Computed values

anatase TiO2 with 1 Bi for Ti and 1 F for O in 8 formula units (lowest arrangement found, stress-free, space group Cm) was studied in HSE06 on r²SCAN+rVV10 geometries (remark: not checked against measurements; functionals give different space groups), where its calculated Eg equals 2.9 eV. Within LDA, wurtzite GaN with Sc on 16.7% of the cation sites, with the dopants confined to every second basal plane (stress-free, Ga40Sc8N48 cell) (remark: the same calculation in HSE06 missed its lab check) is found to have a calculated Eg (counting any defect levels) of 2.4 eV. Within HSE06 on r²SCAN+rVV10 geometries, planar-constrained hexagonal h-Al0.67Sc0.33N with 8.33% of the cations replaced by In (fully relaxed, single Al28Sc16In4N48 SQS) (remark: this method missed its lab check) is found to have a calculated Eg (counting any defect levels) of 2.9 eV. polar orthorhombic (Pca21) Hf0.5Zr0.5O2 with La on 6.25% of the cation sites and compensating vacancies on 1.56% of the O sites ((111) film at +2% biaxial strain, one quasi-random Hf15Zr15La2O63 cell, uniform polarization reversal through the tetragonal structure) was studied in HSE06 on r²SCAN+rVV10 geometries (remark: the tetragonal structure is distorted), where its calculated Eg (at the transition state) equals 4.9 eV. Within HSE06 on r²SCAN+rVV10 geometries, polar orthorhombic (Pca21) HfO2 ((111) film at 0% biaxial strain) (remark: not checked against measurements) is found to have a calculated Eg of 6.1 eV. Mg-doped, O-deficient tetragonal Hf0.5Zr0.5O2 (P42/nmc) with Mg on 3.12% of cation sites and compensating vacancies on 1.56% of O sites (epitaxially strained to the (111) plane of the polar phase at +2% biaxial strain, in its own lowest-energy orientation, single Zr16Hf15MgO63 SQS) was studied in HSE06 on r²SCAN+rVV10 geometries (remark: not checked against measurements; the tetragonal cell is distorted, and is tetragonal only on average), where its calculated Eg (counting any defect levels) equals 5.7 eV. Within PBEsol, magnesium and zirconium co-doped AlN, hexagonal BN-like polymorph with planarity enforced, 12.5% and 12.5% of cation sites respectively (fully relaxed, single Al36Mg6Zr6N48 SQS) (remark: the same calculation in HSE06 missed its lab check) is found to have a calculated Eg (counting any defect levels) of 1.5 eV. S-doped wurtzite ZnO (2.08% anion substitution) (Zn48O47S supercell, cell shape and volume relaxed to zero stress) was studied in HSE06 (remark: this method missed its lab check), where its calculated Eg (counting any defect levels) equals 2.4 eV. Within HSE06 on r²SCAN+rVV10 geometries, orthorhombic antipolar Hf0.5Zr0.5O2 (space group No. 61, Pbca) containing uncompensated oxygen vacancies on 1.56% of the O sublattice (fully relaxed, single Hf16Zr16O63 SQS) (remark: not checked against measurements) is found to have a calculated Eg (counting any defect levels) of 2.4 eV. Within DD-PBE0 on r²SCAN+rVV10 geometries, a MgO/CaO superlattice (rock salt, (001) orientation) (2/2 cation-plane stacking, zero stress, P4/nmm symmetry) (remark: not checked against measurements) is found to have a calculated Eg of 6.7 eV. Within HSE06 on r²SCAN+rVV10 geometries, P42/nmc Hf0.5Zr0.5O2 containing 6.25 cation% La, 6.25 cation% Ga and compensating vacancies on 3.12% of O sites (fully relaxed, single Hf14Zr14La2Ga2O62 SQS) (remark: not checked against measurements) is found to have a calculated Eg (counting any defect levels) of 5.5 eV. polar orthorhombic (Pca21) Hf0.5Zr0.5O2 with Be on 3.12% of the cation sites and compensating vacancies on 1.56% of the O sites ((111) film at +2% biaxial strain, one quasi-random Zr16Hf15BeO63 cell) was studied in HSE06 on r²SCAN+rVV10 geometries (remark: not checked against measurements), where its calculated Eg (counting any defect levels) equals 5.5 eV.